Simulation summary

Task: estimate the rVV10 result for PbI2 in P3m1.
Answer: E_form -0.99 eV/atom
Experiment gives PbI2 (CdI2 type, P-3m1) a formation enthalpy of -0.605 eV/atom.

Task: estimate the r²SCAN result for ordered Ge₀.₅Sn₀.₅Se₀.₁₂₅S₀.₃₇₅Te₀.₅ in Pm, monoclinic (remark: doubtful: it includes the strain energy of another functional's geometry).
Answer: E_form -0.19 eV/atom

Q: What does HSE06 give for Ba₂Cu₃VS₆ in C2/c, monoclinic (remark: doubtful: it includes the strain energy of another functional's geometry)?
A: The E_form is -1.22 eV/atom.

Task: estimate the HSE06 result for Sc2HfGa in P4/mmm (remark: doubtful: it includes the strain energy of another functional's geometry).
Answer: E_form -0.32 eV/atom

Task: estimate the WC result for ordered CdSi₀.₅Ge₀.₅P₁.₅As₀.₅ in P1, triclinic (remark: doubtful: it includes the strain energy of another functional's geometry).
Answer: E_form -0.13 eV/atom

Q: What does PBEsol give for CoNi₂Si₃ in P2₁/m, monoclinic?
A: The E_form is -0.58 eV/atom.

Q: What does r2SCAN+SOC give for La₃Ti₂N₆ in I4/mmm, tetragonal (remark: doubtful: it includes the strain energy of another functional's geometry)?
A: The E_form is -1.64 eV/atom.

Task: estimate the r2SCAN-L result for Ag4Au5Cu6 in R3.
Answer: E_form 0.09 eV/atom

Q: What does OFR2 give for Mg4Au3Ga in P4/mmm (remark: doubtful: it includes the strain energy of another functional's geometry)?
A: The E_form is -0.46 eV/atom.

Q: What does r²SCAN give for Cs2KRbAs6 in Fmm2?
A: The E_form is -0.57 eV/atom.

Task: estimate the PET-OMat-S (machine-learned potential) result for Ta₄Pd in Fmmm, orthorhombic.
Answer: E_form -0.14 eV/atom

Task: estimate the r2SCAN+D3(BJ) result for BaAg₂F₁₂ in P-4m2, tetragonal.
Answer: E_form -1.51 eV/atom